Calculated properties

1. Ge₃Se₂S [C2/m, no. 12]: r²SCAN states at the Fermi level 0.002 per eV per atom
2. Co5IrPt6 [Immm]: r²SCAN states at the Fermi level 0.57 per eV per atom